Calculated properties

HfTiZn (space group P4/nmm) by PET-OMAD-S (machine-learned potential) -> average volume per atom 17.5 Å3/atom
YScNi₄Ga₂ intermetallic (space group P-6m2, hexagonal) by r2SCAN+rVV10 -> average volume per atom 15.1 Å3/atom
In₄AsPBi₂ (space group I-4, tetragonal), biaxially strained by +1.5% in the (001) plane by N12 -> average volume per atom 32.5 Å3/atom
Cu₂ZnSiSe₂Te₂ (space group Fmm2, orthorhombic) by LDA+U -> average volume per atom 22.6 Å3/atom